We ran transition-state theory on PBEsol on a single molybdenum adatom on the (111) surface of rhodium with quarter-monolayer nitrogen coverage (remark: not checked against measurements; the search for paths was incomplete; the added element's arrangement is assumed) and found that its site-to-site jump frequency per path along the easiest direction at 25 °C is 8.1e-06 s⁻¹, its site-to-site jump frequency per path along the easiest direction at 100 °C is 0.032 s⁻¹, its site-to-site jump frequency per path along the easiest direction at 250 °C is 410 s⁻¹ and its site-to-site jump frequency per path along the easiest direction at 400 °C is 77000 s⁻¹.
We ran transition-state theory on PBEsol with r2SCAN+rVV10's prefactor on an isolated sodium atom adsorbed on the graphene basal plane (remark: the same calculation in r2SCAN+rVV10 missed its lab check on barriers) and found that its site-to-site jump frequency per path along the easiest direction at 25 °C is 1.5e+11 s⁻¹ and its site-to-site jump frequency per path along the easiest direction at 100 °C is 3.3e+11 s⁻¹.
When the Ge adatom on single-layer 1T-SnS₂ is calculated with transition-state theory on r2SCAN+rVV10 (remark: this method missed its lab check on barriers; may depend on the cell and k-mesh), the site-to-site jump frequency per path along the easiest direction at 25 °C is 2.5e+07 s⁻¹, the site-to-site jump frequency per path along the easiest direction at 100 °C is 2.7e+08 s⁻¹, the site-to-site jump frequency per path along the easiest direction at 250 °C is 4.2e+09 s⁻¹ and the site-to-site jump frequency per path along the easiest direction at 400 °C is 1.9e+10 s⁻¹.
We ran transition-state theory on RPBE with r2SCAN+rVV10's prefactor on a F adatom on Zn(0001) (remark: the same calculation in r2SCAN+rVV10 missed its lab check on barriers; only a scale, as the barrier is under 3 kT) and found that its site-to-site jump frequency per path along the easiest direction at 100 °C is 2.3e+11 s⁻¹, its site-to-site jump frequency per path along the easiest direction at 250 °C is 5.1e+11 s⁻¹ and its site-to-site jump frequency per path along the easiest direction at 400 °C is 8e+11 s⁻¹.
We ran transition-state theory on RPBE with r2SCAN+rVV10's prefactor on an Os adatom on Au(111) (remark: the same calculation in r2SCAN+rVV10 missed its lab check on barriers) and found that its site-to-site jump frequency per path along the easiest direction at 25 °C is 5.9e+10 s⁻¹.
When the Rh adatom on single-layer 1T-ZrS₂ is calculated with transition-state theory on r2SCAN+rVV10 (remark: this method missed its lab check on barriers), the site-to-site jump frequency per path along the easiest direction at 25 °C is 0.0025 s⁻¹, the site-to-site jump frequency per path along the easiest direction at 100 °C is 2.8 s⁻¹, the site-to-site jump frequency per path along the easiest direction at 250 °C is 8700 s⁻¹ and the site-to-site jump frequency per path along the easiest direction at 400 °C is 740000 s⁻¹.
We ran transition-state theory on RPBE with r2SCAN+rVV10's prefactor on a Mg adatom on Al(110) (remark: the same calculation in r2SCAN+rVV10 missed its lab check on barriers) and found that its site-to-site jump frequency per path along the easiest direction at 25 °C is 3.2e+07 s⁻¹, its site-to-site jump frequency per path along the easiest direction at 100 °C is 3.3e+08 s⁻¹, its site-to-site jump frequency per path along the easiest direction at 250 °C is 4.8e+09 s⁻¹ and its site-to-site jump frequency per path along the easiest direction at 400 °C is 2.1e+10 s⁻¹.
We ran transition-state theory on rev-vdW-DF2 on a single Ga atom adsorbed on the pristine β-Si₃N₄(0001) surface (remark: the same calculation in r2SCAN+rVV10 missed its lab check on barriers; the adatom is metastable, as it's lower once it enters or rearranges the surface; the surface is metastable, as it has a lower form; the prefactor is assumed, and may be tenfold off) and found that its site-to-site jump frequency per path along the easiest direction at 25 °C is 380000 s⁻¹, its site-to-site jump frequency per path along the easiest direction at 100 °C is 1.3e+07 s⁻¹, its site-to-site jump frequency per path along the easiest direction at 250 °C is 8.4e+08 s⁻¹ and its site-to-site jump frequency per path along the easiest direction at 400 °C is 8.9e+09 s⁻¹.
We ran transition-state theory on PBEsol with r2SCAN+rVV10's prefactor on a Co adatom on Ta(100) (remark: the same calculation in r2SCAN+rVV10 missed its lab check on barriers) and found that its site-to-site jump frequency per path along the easiest direction at 25 °C is 2.9e-10 s⁻¹, its site-to-site jump frequency per path along the easiest direction at 100 °C is 7.7e-06 s⁻¹, its site-to-site jump frequency per path along the easiest direction at 250 °C is 0.84 s⁻¹ and its site-to-site jump frequency per path along the easiest direction at 400 °C is 520 s⁻¹.
We ran transition-state theory on r2SCAN+rVV10 on a single Ru adatom on one layer of pseudomorphic Cu on Pt(111) (remark: not checked against measurements; the search for paths was incomplete; the adatom is metastable, as it's lower once it enters or rearranges the surface; it's partly embedded in the top layer; functionals disagree on its spin; the added element's arrangement is assumed) and found that its site-to-site jump frequency per path along the easiest direction at 25 °C is 4.6e+09 s⁻¹, its site-to-site jump frequency per path along the easiest direction at 100 °C is 1.8e+10 s⁻¹ and its site-to-site jump frequency per path along the easiest direction at 250 °C is 8.2e+10 s⁻¹.
When a single Y adatom on bare θ-TaN(0001), ending in Ta is calculated with transition-state theory on rev-vdW-DF2 (remark: the same calculation in r2SCAN+rVV10 missed its lab check on barriers; only a scale, as the barrier is under 3 kT), the site-to-site jump frequency per path along the easiest direction at 250 °C is 1.7e+11 s⁻¹ and the site-to-site jump frequency per path along the easiest direction at 400 °C is 2.8e+11 s⁻¹.
We ran transition-state theory on PBEsol with r2SCAN+rVV10's prefactor on a single Pt adatom on 4H-SiC(0001) with one H bonded to each top Si atom (remark: the same calculation in r2SCAN+rVV10 missed its lab check on barriers; it has partly or wholly broken a bond of the surface) and found that its site-to-site jump frequency per path along the easiest direction at 25 °C is 8.2e+06 s⁻¹, its site-to-site jump frequency per path along the easiest direction at 100 °C is 1e+08 s⁻¹, its site-to-site jump frequency per path along the easiest direction at 250 °C is 1.7e+09 s⁻¹ and its site-to-site jump frequency per path along the easiest direction at 400 °C is 8.4e+09 s⁻¹.
When isolated Ru(ads) on biaxially strained Ti(0001) (ε = −3%, compressive) is calculated with transition-state theory on RPBE with PBEsol's prefactor (remark: not checked against measurements; probably depends on the cell's size; the clean slab's structure differs between functionals), the site-to-site jump frequency per path along the easiest direction at 25 °C is 2.5e+07 s⁻¹, the site-to-site jump frequency per path along the easiest direction at 100 °C is 2.5e+08 s⁻¹, the site-to-site jump frequency per path along the easiest direction at 250 °C is 3.5e+09 s⁻¹ and the site-to-site jump frequency per path along the easiest direction at 400 °C is 1.5e+10 s⁻¹.
When a single Mo adatom on monolayer WS2 under 1.5% of biaxial tension is calculated with transition-state theory on HSE06//r2SCAN+rVV10 with r2SCAN+rVV10's prefactor (remark: the same calculation in r2SCAN+rVV10 missed its lab check on barriers; the adatom is metastable, as it's lower once it enters or rearranges the surface; functionals disagree on its spin; only a scale, as the barrier is under 3 kT), the site-to-site jump frequency per path along the easiest direction at 25 °C is 4.6e+11 s⁻¹, the site-to-site jump frequency per path along the easiest direction at 100 °C is 6.1e+11 s⁻¹, the site-to-site jump frequency per path along the easiest direction at 250 °C is 8.5e+11 s⁻¹ and the site-to-site jump frequency per path along the easiest direction at 400 °C is 1e+12 s⁻¹.
When isolated Al(ads) on biaxially strained Ru(0001) (ε = −1.5%, compressive) is calculated with transition-state theory on RPBE with r2SCAN+rVV10's prefactor (remark: not checked against measurements; only a scale, as the barrier is under 3 kT), the site-to-site jump frequency per path along the easiest direction at 400 °C is 3e+11 s⁻¹.
We ran transition-state theory on RPBE with r2SCAN+rVV10's prefactor on a single Co adatom on Ir(111) under 3% of biaxial tension (remark: not checked against measurements) and found that its site-to-site jump frequency per path along the easiest direction at 25 °C is 1.6e+07 s⁻¹, its site-to-site jump frequency per path along the easiest direction at 100 °C is 1.8e+08 s⁻¹, its site-to-site jump frequency per path along the easiest direction at 250 °C is 3e+09 s⁻¹ and its site-to-site jump frequency per path along the easiest direction at 400 °C is 1.4e+10 s⁻¹.
We ran transition-state theory on HSE06//r2SCAN+rVV10 with r2SCAN+rVV10's prefactor on one H adatom on adsorbate-free anatase TiO₂(101) (remark: the same calculation in r2SCAN+rVV10 missed its lab check on barriers; the program warned about an electronic state) and found that its site-to-site jump frequency per path along the easiest direction at 25 °C is 1.2 s⁻¹, its site-to-site jump frequency per path along the easiest direction at 100 °C is 470 s⁻¹, its site-to-site jump frequency per path along the easiest direction at 250 °C is 440000 s⁻¹ and its site-to-site jump frequency per path along the easiest direction at 400 °C is 2e+07 s⁻¹.
When a single Au adatom on 3% biaxially tensile-strained Ag(111) is calculated with transition-state theory on r2SCAN+rVV10 (remark: not checked against measurements; only a scale, as the barrier is under 3 kT), the site-to-site jump frequency per path along the easiest direction at 100 °C is 8.4e+10 s⁻¹, the site-to-site jump frequency per path along the easiest direction at 250 °C is 1.8e+11 s⁻¹ and the site-to-site jump frequency per path along the easiest direction at 400 °C is 2.8e+11 s⁻¹.
We ran transition-state theory on r2SCAN+rVV10 on a lone Ag adatom on biaxially stretched single-layer MoS₂ (1.5% tensile strain) (remark: this method missed its lab check on barriers; only a scale, as the barrier is under 3 kT) and found that its site-to-site jump frequency per path along the easiest direction at 25 °C is 5.2e+10 s⁻¹, its site-to-site jump frequency per path along the easiest direction at 100 °C is 9.2e+10 s⁻¹, its site-to-site jump frequency per path along the easiest direction at 250 °C is 1.8e+11 s⁻¹ and its site-to-site jump frequency per path along the easiest direction at 400 °C is 2.5e+11 s⁻¹.
We ran transition-state theory on PBEsol with r2SCAN+rVV10's prefactor on an Al adatom on Cu(110) (remark: the same calculation in r2SCAN+rVV10 missed its lab check on barriers) and found that its site-to-site jump frequency per path along the easiest direction at 25 °C is 4.3e+08 s⁻¹, its site-to-site jump frequency per path along the easiest direction at 100 °C is 2.6e+09 s⁻¹, its site-to-site jump frequency per path along the easiest direction at 250 °C is 2.1e+10 s⁻¹ and its site-to-site jump frequency per path along the easiest direction at 400 °C is 6.5e+10 s⁻¹.
We ran transition-state theory on r2SCAN+rVV10 with PBEsol's prefactor on a single Ta adatom on Hf(0001) (remark: this method missed its lab check on barriers; the slab's magnetism may be an artefact) and found that its site-to-site jump frequency per path along the easiest direction at 25 °C is 6.4e+10 s⁻¹.
When a single Si adatom on monolayer WSe2 is calculated with transition-state theory on HSE06//r2SCAN+rVV10 with r2SCAN+rVV10's prefactor (remark: the same calculation in r2SCAN+rVV10 missed its lab check on barriers; assumes that the spin changes freely along the path), the site-to-site jump frequency per path along the easiest direction at 25 °C is 200000 s⁻¹, the site-to-site jump frequency per path along the easiest direction at 100 °C is 4.3e+06 s⁻¹, the site-to-site jump frequency per path along the easiest direction at 250 °C is 1.4e+08 s⁻¹ and the site-to-site jump frequency per path along the easiest direction at 400 °C is 9.5e+08 s⁻¹.
We ran transition-state theory on r2SCAN+rVV10 on a single V adatom on Mo(110) (remark: this method missed its lab check on barriers; functionals disagree on its spin) and found that its site-to-site jump frequency per path along the easiest direction at 25 °C is 390000 s⁻¹, its site-to-site jump frequency per path along the easiest direction at 100 °C is 9.5e+06 s⁻¹, its site-to-site jump frequency per path along the easiest direction at 250 °C is 3.6e+08 s⁻¹ and its site-to-site jump frequency per path along the easiest direction at 400 °C is 2.8e+09 s⁻¹.
We ran transition-state theory on r2SCAN+rVV10 with PBEsol's prefactor on a single Sn adatom on W(211) (remark: this method missed its lab check on barriers; the program warned about an electronic state; the slab's magnetism may be an artefact) and found that its site-to-site jump frequency per path along the easiest direction at 25 °C is 590000 s⁻¹, its site-to-site jump frequency per path along the easiest direction at 100 °C is 1.2e+07 s⁻¹, its site-to-site jump frequency per path along the easiest direction at 250 °C is 3.6e+08 s⁻¹ and its site-to-site jump frequency per path along the easiest direction at 400 °C is 2.4e+09 s⁻¹.
We ran transition-state theory on r2SCAN+rVV10 on Nb adatom (single, isolated) on monolayer h-BN (remark: this method missed its lab check on barriers; the search for paths was incomplete; the prefactor is assumed, and may be tenfold off) and found that its site-to-site jump frequency per path along the easiest direction at 25 °C is 5.1e+06 s⁻¹, its site-to-site jump frequency per path along the easiest direction at 100 °C is 1.1e+08 s⁻¹, its site-to-site jump frequency per path along the easiest direction at 250 °C is 3.7e+09 s⁻¹ and its site-to-site jump frequency per path along the easiest direction at 400 °C is 2.8e+10 s⁻¹.
When a Nb adatom on Pd(100) is calculated with transition-state theory on PBEsol (remark: the same calculation in r2SCAN+rVV10 missed its lab check on barriers; the adatom is metastable, as it's lower once it enters or rearranges the surface), the site-to-site jump frequency per path along the easiest direction at 25 °C is 5e-19 s⁻¹, the site-to-site jump frequency per path along the easiest direction at 100 °C is 8.1e-13 s⁻¹, the site-to-site jump frequency per path along the easiest direction at 250 °C is 9.7e-06 s⁻¹ and the site-to-site jump frequency per path along the easiest direction at 400 °C is 0.081 s⁻¹.
When a Bi monomer on bare RuAl(110) is calculated with transition-state theory on r2SCAN+rVV10 with rev-vdW-DF2's prefactor (remark: this method missed its lab check on barriers; the program warned about an electronic state; the slab's magnetism may be an artefact), the site-to-site jump frequency per path along the easiest direction at 25 °C is 360 s⁻¹, the site-to-site jump frequency per path along the easiest direction at 100 °C is 31000 s⁻¹, the site-to-site jump frequency per path along the easiest direction at 250 °C is 4.9e+06 s⁻¹ and the site-to-site jump frequency per path along the easiest direction at 400 °C is 8.2e+07 s⁻¹.
When a single In adatom on bare TiC(100) is calculated with transition-state theory on r2SCAN+rVV10 (remark: this method missed its lab check on barriers), the site-to-site jump frequency per path along the easiest direction at 25 °C is 5.2e+08 s⁻¹, the site-to-site jump frequency per path along the easiest direction at 100 °C is 2.2e+09 s⁻¹, the site-to-site jump frequency per path along the easiest direction at 250 °C is 1.1e+10 s⁻¹ and the site-to-site jump frequency per path along the easiest direction at 400 °C is 2.7e+10 s⁻¹.
When a single adatom of Au on a one-layer-thick MoSe₂ sheet is calculated with transition-state theory on PBEsol with r2SCAN+rVV10's prefactor (remark: the same calculation in r2SCAN+rVV10 missed its lab check on barriers; the search for paths was incomplete), the site-to-site jump frequency per path along the easiest direction at 25 °C is 5e+09 s⁻¹.
When a Mn adatom on Mg(0001) is calculated with transition-state theory on RPBE with r2SCAN+rVV10's prefactor (remark: the same calculation in r2SCAN+rVV10 missed its lab check on barriers; only a scale, as the barrier is under 3 kT), the site-to-site jump frequency per path along the easiest direction at 25 °C is 1e+12 s⁻¹, the site-to-site jump frequency per path along the easiest direction at 100 °C is 1.1e+12 s⁻¹, the site-to-site jump frequency per path along the easiest direction at 250 °C is 1.2e+12 s⁻¹ and the site-to-site jump frequency per path along the easiest direction at 400 °C is 1.3e+12 s⁻¹.
When the Pd adatom on single-layer 1T-PtS₂ is calculated with transition-state theory on r2SCAN+rVV10 (remark: this method missed its lab check on barriers; only a scale, as the barrier is under 3 kT), the site-to-site jump frequency per path along the easiest direction at 25 °C is 1.1e+11 s⁻¹, the site-to-site jump frequency per path along the easiest direction at 100 °C is 1.7e+11 s⁻¹, the site-to-site jump frequency per path along the easiest direction at 250 °C is 2.8e+11 s⁻¹ and the site-to-site jump frequency per path along the easiest direction at 400 °C is 3.7e+11 s⁻¹.
We ran transition-state theory on r2SCAN+rVV10 on the Re adatom on single-layer 1T-HfS₂ (remark: this method missed its lab check on barriers; may depend on the cell and k-mesh; the prefactor is assumed, and may be tenfold off) and found that its site-to-site jump frequency per path along the easiest direction at 25 °C is 2.5 s⁻¹, its site-to-site jump frequency per path along the easiest direction at 100 °C is 980 s⁻¹, its site-to-site jump frequency per path along the easiest direction at 250 °C is 950000 s⁻¹ and its site-to-site jump frequency per path along the easiest direction at 400 °C is 4.6e+07 s⁻¹.